First-principles data

ZrFe4P2 in P4_2/mnm, neutral Fe vacancy, 28-atom simulation cell by DFT (r2SCAN) → DOS near EF (about ±0.4 eV) 0.574 states/eV per atom, electron spin polarization in an energy window around EF -36.41 %, net magnetic moment of the simulation cell (spin only) 35.59 Bohr magnetons, maximum local spin moment 2.617 Bohr magnetons
K3TiNb2O9 in P-3m1, neutral Ti-on-Nb antisite defect, 30-atom host supercell, chemical potentials taken from the elemental phases by MACE-MPA-0 (machine-learned potential) → formation energy 1.0 eV
Ba6Zn6Ge3Sn2Si in P-62m by SOGGA (remark: doubtful: it includes the strain energy of another functional's geometry) → E_form -0.5 eV per atom
Ta4VGe3 in C2/c, neutral Ge-on-Ta antisite defect, 32-atom host supercell, chemical potentials taken from the elemental phases by hybrid DFT (HSE06) (remark: doubtful: it includes the strain energy of another functional's geometry) → formation energy 2.2 eV
Au5Ag4Zn (101) in P4/mmm, 11.4 Å slab by DFT (PBEsol) → work function Φ 4.7 eV
Fe14AlSi in P4/mmm by r2SCAN+rVV10 → DOS near EF (about ±0.4 eV) 0.581 states/eV per atom, electron spin polarization in an energy window around EF -38.75 %, maximum local spin moment 2.800 Bohr magnetons
Ba4P2S in I4_1/amd, neutral interstitial F, 28-atom simulation cell by MVS → net magnetic moment of the simulation cell (spin only) 0.972 Bohr magnetons
Mg6Rh2Pd in P-3m1, Sn replacing Mg (next to 3 Mg, 1 Pd and 3 Rh), sublattice concentration 1/24 by MN15-L → DOS near EF (about ±0.4 eV) 0.350 states/eV per atom
Mn2Pt5Zn (100) in Pbam, 5.4 Å slab by DFT (PBEsol) → surface energy per unit area 2.3 J/m2
La2FeNiGe4 in Amm2, neutral Ni vacancy, 32-atom simulation cell by PBEsol+DMFT → largest paramagnetic-state d-shell local moment at long times 1.216 Bohr magnetons, maximum instantaneous local moment of a d shell 2.045 Bohr magnetons
YRuSi in P4/nmm, (100) surface, 10.4 Å film by hybrid DFT (HSE06) → calculated band gap 0.0 eV
PbSn2S2Se in P21, neutral Se-on-S antisite, 24-atom cell by evGW0@PBEsol (remark: doubtful) → calculated widest gap in the density of states around EF 0.338 eV, calculated energy gap between occupied and unoccupied states 0.338 eV